Calculated properties

| Compound | Symmetry | Case | Theory | Remark | Result |
|---|---|---|---|---|---|
| NaBS2O8 | P2/c | Cl_O defect, at (x, y, z) = (0.16, 0.15, 0.99), Wyckoff 4g | r2SCAN with HSE06 band edges | further charges may be stable | emission bandwidth at 300 K for electron capture by a center of charge +1 1.12 eV |
| GeTa2O6 | Cc | Ta_i defect, defect formation energy minimized over growth conditions | r2SCAN with HSE06 band edges | further charges may be stable | formation energy for EF in the middle of the band gap 3.38 eV |
| K4AuICl2 | P2/m | - | r2SCAN+rVV10 | - | EFG tensor eigenvalue Vzz for Au 4.13 ×10²¹ V/m²; η of the EFG at Au 0.30; unsigned quadrupole coupling constant (QCC) of Au 54.6 MHz; position of the highest-frequency peak in the gold NQR spectrum 27.7 MHz |
| CdSiAs0.214P1.786 | I-42d | random alloy | HSE | - | calculated bowing constant of the band gap 0.37 eV |
| CaZrIrO6 | P-31c | - | r²SCAN | - | EFG tensor eigenvalue Vzz for Ir 0.72 ×10²¹ V/m²; η of the EFG at Ir 0.26; unsigned quadrupole coupling constant (QCC) of Ir 14.3 MHz; position of the highest-frequency peak in the iridium NQR spectrum 7.22 MHz |
| amorphous Ge31Sb23As8Te38 | - | - | r2SCAN with HSE06's shift | a learned potential made the glass; this method failed a lab check: Tauc gap, between like materials | calculated band gap energy by the Tauc method 0.380 eV |
| AlPO4(0001) (P3121)/MoS2(0001) (R3m) heterojunction | - | - | r2SCAN+rVV10 with HSE06 band edges | - | VBO (AlPO4 relative to MoS2) -2.84 eV; CBO (AlPO4 relative to MoS2) 3.59 eV |
| skutterudite IrP3 | - | at 300 kelvin | r²SCAN | - | lattice thermal conductivity of a polycrystal with 100 nm grains 12 W/mK; volumetric specific heat at constant volume 2.08 MJ/(m³ K); anharmonic linewidth/frequency (heat-capacity-weighted, %) 0.26; 3rd-order/2nd-order force ratio in percent for thermal displacements with classical statistics 10 |
| Ge2TeSe | R3m | interstitial Te | r2SCAN+rVV10 with HSE06 band edges | further charges may be stable | (0/-) thermodynamic transition level above the valence band edge 0.01 eV; (0/-) thermodynamic transition level below the conduction band edge 0.44 eV; (-/2-) thermodynamic transition level above the valence band edge 0.04 eV; (-/2-) thermodynamic transition level below the conduction band edge 0.41 eV |
| LaPtIn2 | Cmcm | - | r²SCAN | - | EFG tensor eigenvalue Vzz for Pt -7.14 ×10²¹ V/m²; η of the EFG at Pt 0.99 |
| BaSi7P10 | P1 | Gd_Ba defect | r2SCAN with HSE06 band edges | further charges may be stable; 4f levels left out | (+/0) thermodynamic transition level above the valence band edge 1.25 eV; (+/0) thermodynamic transition level below the conduction band edge 0.13 eV |
| LaPtAg | Cmcm | - | r²SCAN | - | EFG tensor eigenvalue Vzz for La 2.85 ×10²¹ V/m²; unsigned quadrupole coupling constant (QCC) of La 14.2 MHz; position of the highest-frequency peak in the lanthanum NQR spectrum 3.03 MHz; EFG tensor eigenvalue Vzz for Pt -34.3 ×10²¹ V/m²; η of the EFG at Pt 0.98 |
| Pb5ZrTi4O15 | Cmm2 | Ti_Zr defect | DD-RSH-CAM | - | (0/-) thermodynamic transition level below the conduction band edge 0.30 eV |
| VNiIr2 | R-3m | - | r²SCAN | - | ΘCW 68 K |
| In2S3 | I41/amd | Fe_In defect, Wyck. 16h, x/a = 0, y/b = 0.02, z/c = 0.67 | r2SCAN with HSE06 band edges | - | unpaired-spin count for q = -1 4 |
| PtSnS | Pca21 | - | GW (G₀W₀@r2SCAN) | - | calculated band gap 0.89 eV |
| Zr2WPt | P4/mmm | - | r²SCAN | - | EFG tensor eigenvalue Vzz for Pt -26.2 ×10²¹ V/m²; η of the EFG at Pt 0.00 |
| FeO3 | C2/m | - | r2SCAN+U+rVV10 | - | c-axis hole effective mass 1.3 m_e; mh* (∥ b) 3.3 m_e |
| MnAu | P4/mmm | - | r2SCAN + spin-orbit coupling | - | orbital magnetic moment of manganese with spins along c 0.011 μB; local orbital moment on Mn for spin quantisation along the a axis -0.009 μB |
| Ca2ZrTiO6 | P21/c | - | r²SCAN | - | electron polaron mass 2.3 m_e |
| Cu2ZnSiTe4(001) (I-42m)/LaAsTe(101) (Pnma) heterojunction | - | - | r2SCAN+rVV10 with HSE06 band edges | this method missed its lab check | VBO (Cu2ZnSiTe4 relative to LaAsTe) -0.08 eV |
| RbBO2 | R-3c | at 300 kelvin | r²SCAN | - | κph 0.85 W/mK; lattice thermal conductivity of a polycrystal with 100 nm grains 0.77 W/mK; lattice heat diffusivity 0.50 mm²/s; anharmonic linewidth/frequency (heat-capacity-weighted, %) 4.2 |
| Bi4GeTe7 | P-3m1 | - | r2SCAN + spin-orbit coupling | The undoped crystal's own electrons and holes change the coefficient by 10 μV/K or more up to 10¹⁹ per cm³ at 300 K, up to 10²⁰ at 600 K and up to 10²⁰ at 900 K, and the second set's often at heavier doping and lower temperature too. Those values hang on the gap, and on giving electrons and holes the same relaxation time. r2SCAN can close a real gap. HSE06 gives these bands a gap of 0.01 eV | intrinsic Seebeck coefficient at 300 K 4 μV/K; intrinsic Seebeck coefficient at 600 K 27 μV/K; intrinsic Seebeck coefficient at 900 K 4 μV/K |
| Ba5NiAu | C2/c | - | r²SCAN | - | EFG tensor eigenvalue Vzz for Au -31.0 ×10²¹ V/m²; η of the EFG at Au 0.17; unsigned quadrupole coupling constant (QCC) of Au 410 MHz; position of the highest-frequency peak in the gold NQR spectrum 206 MHz |
| Cs3Cu2MnCl9 | P-3m1 | - | HSE | - | calculated band gap 0.66 eV |
| ordered Hg0.5Cd0.5Te | P3m1 | Mn_Cd defect, defect formation energy minimized over growth conditions | r2SCAN+rVV10 with HSE06 band edges | - | defect formation energy ΔHD,q (q = 0, EF = EV) 0.08 eV |
| Bi2O2Te(112) (I4/mmm) on ZrO2(001) (P42/nmc) | - | - | r2SCAN+rVV10 | - | interfacial dipole shift -0.34 eV |
| CaIrZn11 | C2/m | - | r²SCAN | - | unsigned quadrupole coupling constant (QCC) of Ir 34.1 MHz; position of the highest-frequency peak in the iridium NQR spectrum 17.7 MHz |
| 2D heterostructure BiClTe/SnS2 | - | - | HSE06 with a spin-orbit shift | - | calculated bandgap of SnS2 2.457 eV; calculated bandgap of BiClTe 1.337 eV |
| YAuAl4Ge2 | R-3m | 197Au Mössbauer spectroscopy | r²SCAN | - | electric quadrupole splitting at the gold nucleus 0.82 mm/s; EFG tensor eigenvalue Vzz for Au 7.72 ×10²¹ V/m²; η of the EFG at Au 0.00 |
| AgHg2InS4 | I-42m | - | r2SCAN+rVV10 | - | EFG tensor eigenvalue Vzz for Hg -0.32 ×10²¹ V/m²; η of the EFG at Hg 0.00; unsigned quadrupole coupling constant (QCC) of Hg 3.01 MHz; position of the highest-frequency peak in the mercury NQR spectrum 1.50 MHz |
| CoNi4Pt3 | C2/m | - | r²SCAN | - | η of the EFG at Co 0.21 |